Relaxed structures from a DFT study of HfS2 (P-3m1); 1T polytype, in tension along [0001]

They can include metastable forms, forms that only their symmetry keeps from distorting, and reference structures, such as a clean host or a free molecule. Many lattices were held, and may come from another functional.

The crystal (HfS2), relaxed in r2SCAN+rVV10 with its tensile strain held at 1% and its other strains free:
{"group": "P-3m1", "cell": {"a": 3.626, "c": 5.932}, "sites": [["Hf", "1a", 0, 0, 0], ["S", "2d", "1/3", "2/3", 0.2426]]}

The crystal (HfS2), relaxed in r2SCAN+rVV10 with its tensile strain held at 2.5% and its other strains free:
{"group": "P-3m1", "cell": {"a": 3.625, "c": 6.02}, "sites": [["Hf", "1a", 0, 0, 0], ["S", "2d", "1/3", "2/3", 0.2394]]}

The crystal (HfS2), relaxed in r2SCAN+rVV10 with its tensile strain held at 5% and its other strains free:
{"group": "P-3m1", "cell": {"a": 3.623, "c": 6.167}, "sites": [["Hf", "1a", 0, 0, 0], ["S", "2d", "1/3", "2/3", 0.2342]]}

The crystal (HfS2), relaxed in r2SCAN+rVV10 with its tensile strain held at 7.5% and its other strains free:
{"group": "P-3m1", "cell": {"a": 3.622, "c": 6.314}, "sites": [["Hf", "1a", 0, 0, 0], ["S", "2d", "1/3", "2/3", 0.2289]]}

The crystal (HfS2), relaxed in r2SCAN+rVV10 with its tensile strain held at 8.75% and its other strains free:
{"group": "P-3m1", "cell": {"a": 3.622, "c": 6.387}, "sites": [["Hf", "1a", 0, 0, 0], ["S", "2d", "1/3", "2/3", 0.2264]]}

The crystal (HfS2), relaxed in r2SCAN+rVV10 with its tensile strain held at 12.5% and its other strains free:
{"group": "P-3m1", "cell": {"a": 3.622, "c": 6.608}, "sites": [["Hf", "1a", 0, 0, 0], ["S", "2d", "1/3", "2/3", 0.2188]]}

The crystal (HfS2), relaxed in r2SCAN+rVV10 with its tensile strain held at 15% and its other strains free:
{"group": "P-3m1", "cell": {"a": 3.623, "c": 6.755}, "sites": [["Hf", "1a", 0, 0, 0], ["S", "2d", "1/3", "2/3", 0.2139]]}

The crystal (HfS2), relaxed in r2SCAN+rVV10 with its tensile strain held at 10% and its other strains free:
{"group": "P-3m1", "cell": {"a": 3.622, "c": 6.461}, "sites": [["Hf", "1a", 0, 0, 0], ["S", "2d", "1/3", "2/3", 0.2238]]}

The crystal (HfS2), relaxed in rev-vdW-DF2 with its tensile strain held at 1% and its other strains free:
{"group": "P-3m1", "cell": {"a": 3.617, "c": 5.904}, "sites": [["Hf", "1a", 0, 0, 0], ["S", "2d", "1/3", "2/3", 0.2468]]}

The crystal (HfS2), relaxed in rev-vdW-DF2 with its tensile strain held at 2.5% and its other strains free:
{"group": "P-3m1", "cell": {"a": 3.616, "c": 5.992}, "sites": [["Hf", "1a", 0, 0, 0], ["S", "2d", "1/3", "2/3", 0.2436]]}

The crystal (HfS2), relaxed in rev-vdW-DF2 with its tensile strain held at 5% and its other strains free:
{"group": "P-3m1", "cell": {"a": 3.614, "c": 6.138}, "sites": [["Hf", "1a", 0, 0, 0], ["S", "2d", "1/3", "2/3", 0.2382]]}

The crystal (HfS2), relaxed in rev-vdW-DF2 with its tensile strain held at 7.5% and its other strains free:
{"group": "P-3m1", "cell": {"a": 3.614, "c": 6.284}, "sites": [["Hf", "1a", 0, 0, 0], ["S", "2d", "1/3", "2/3", 0.2328]]}

The crystal (HfS2), relaxed in rev-vdW-DF2 with its tensile strain held at 10% and its other strains free:
{"group": "P-3m1", "cell": {"a": 3.613, "c": 6.43}, "sites": [["Hf", "1a", 0, 0, 0], ["S", "2d", "1/3", "2/3", 0.2276]]}

The crystal (HfS2), relaxed in rev-vdW-DF2 with its tensile strain held at 8.75% and its other strains free:
{"group": "P-3m1", "cell": {"a": 3.613, "c": 6.357}, "sites": [["Hf", "1a", 0, 0, 0], ["S", "2d", "1/3", "2/3", 0.2303]]}

The crystal (HfS2), relaxed in rev-vdW-DF2 with its tensile strain held at 15% and its other strains free:
{"group": "P-3m1", "cell": {"a": 3.614, "c": 6.723}, "sites": [["Hf", "1a", 0, 0, 0], ["S", "2d", "1/3", "2/3", 0.2176]]}

The crystal (HfS2), relaxed in rev-vdW-DF2 with its tensile strain held at 13.75% and its other strains free:
{"group": "P-3m1", "cell": {"a": 3.614, "c": 6.649}, "sites": [["Hf", "1a", 0, 0, 0], ["S", "2d", "1/3", "2/3", 0.22]]}

The crystal (HfS2), relaxed in rev-vdW-DF2 with its tensile strain held at 12.5% and its other strains free:
{"group": "P-3m1", "cell": {"a": 3.614, "c": 6.576}, "sites": [["Hf", "1a", 0, 0, 0], ["S", "2d", "1/3", "2/3", 0.2226]]}

The crystal (HfS2), relaxed in optB88-vdW with its tensile strain held at 1% and its other strains free:
{"group": "P-3m1", "cell": {"a": 3.638, "c": 5.946}, "sites": [["Hf", "1a", 0, 0, 0], ["S", "2d", "1/3", "2/3", 0.2445]]}

The crystal (HfS2), relaxed in optB88-vdW with its tensile strain held at 2.5% and its other strains free:
{"group": "P-3m1", "cell": {"a": 3.636, "c": 6.035}, "sites": [["Hf", "1a", 0, 0, 0], ["S", "2d", "1/3", "2/3", 0.2414]]}

The crystal (HfS2), relaxed in optB88-vdW with its tensile strain held at 5% and its other strains free:
{"group": "P-3m1", "cell": {"a": 3.635, "c": 6.182}, "sites": [["Hf", "1a", 0, 0, 0], ["S", "2d", "1/3", "2/3", 0.2361]]}

The crystal (HfS2), relaxed in optB88-vdW with its tensile strain held at 7.5% and its other strains free:
{"group": "P-3m1", "cell": {"a": 3.633, "c": 6.329}, "sites": [["Hf", "1a", 0, 0, 0], ["S", "2d", "1/3", "2/3", 0.2309]]}

The crystal (HfS2), relaxed in optB88-vdW with its tensile strain held at 10% and its other strains free:
{"group": "P-3m1", "cell": {"a": 3.633, "c": 6.476}, "sites": [["Hf", "1a", 0, 0, 0], ["S", "2d", "1/3", "2/3", 0.2257]]}

The crystal (HfS2), relaxed in optB88-vdW with its tensile strain held at 8.75% and its other strains free:
{"group": "P-3m1", "cell": {"a": 3.633, "c": 6.403}, "sites": [["Hf", "1a", 0, 0, 0], ["S", "2d", "1/3", "2/3", 0.2283]]}

The crystal (HfS2), relaxed in optB88-vdW with its tensile strain held at 15% and its other strains free:
{"group": "P-3m1", "cell": {"a": 3.633, "c": 6.771}, "sites": [["Hf", "1a", 0, 0, 0], ["S", "2d", "1/3", "2/3", 0.2159]]}

The crystal (HfS2), relaxed in optB88-vdW with its tensile strain held at 12.5% and its other strains free:
{"group": "P-3m1", "cell": {"a": 3.633, "c": 6.623}, "sites": [["Hf", "1a", 0, 0, 0], ["S", "2d", "1/3", "2/3", 0.2208]]}
